crystal & case & method & remark & result \\
\hline
non-crystalline In-Ga oxide of metal composition In:Ga = 1:2 & Ga atom (bonded to 4 O; to 5 O without the defect; 2.84 Å from the defect) at interstitial H (charge -1; as a hydroxyl; nearest metals Ga at 2.4 Å, In at 2.6 Å, Ga at 2.7 Å, Ga at 2.8 Å and Ga at 3.1 Å) & r2SCAN & such values missed their lab check; a learned potential made the glass; metals trap two of the electrons, and in HSE06 such forms are almost never as stable as charge +1; includes a lasting rearrangement of the glass & quadrupole coupling C_Q of ⁷¹Ga 22.8 MHz; field-gradient asymmetry η 0.21 \\
non-crystalline Ga-Zn oxide of metal composition Ga:Zn = 1:2 & O atom (neighbours Ga at 1.88 Å (which has 3 O), Zn at 1.95 Å (4 O), Zn at 2.01 Å (4 O), Zn at 2.17 Å (4 O); 3.53 Å from the defect) at an O vacancy holding one H (charge 0; as H on metal; the missing O was bonded to 2 Ga and 1 Zn; nearest metals Zn at 1.6 Å, Ga at 1.9 Å, Ga at 2.1 Å, Zn at 3.1 Å and Zn at 3.5 Å) & r2SCAN & not checked against measurements; a learned potential made the glass; this form is never the stable one in HSE06 & isotropic ¹⁷O hyperfine coupling -56.1 MHz; principal ¹⁷O hyperfine value (smallest in size) -40.9 MHz; principal ¹⁷O hyperfine value (middle in size) -41.1 MHz; principal ¹⁷O hyperfine value (largest in size) -86.5 MHz \\
aqueous cleavage of the Ga-O bond of Ga(OH)2(H2O)-OSn(OH)3 (a cluster model of an oxide of In, Ga, Zn or Sn, such as IGZO or ITO) by H2O2 (keeping its O-O bond) & 3 additional explicit water molecules, 1 M etchant, pathway in which the metal first binds the incoming group & ωB97M-V/C-PCM//B3LYP-D4 & this method missed its lab check; the change with temperature is unreliable; the metal has fewer neighbors than in many solids, so may react far more easily than its film; the metal may hold too few waters; ωB97M-V's barriers on metals are below measured ones; forms with a further bridge, which can be much lower, were left out & log10 of the Eyring rate per bond in s⁻¹ (80 °C, 1 mol/L of etchant) 4.9 \\
m-ZrO₂ & Pt_Zr, spin-polarized, total moment 0 μB at charge state -2 and 1 μB at charge state -3 & DD-r2SCAN & one charge is never the lowest (negative U); the host also self-traps holes; such values missed their lab check & vertical emission energy if radiative (hole capture at charge -3) 3.72 eV \\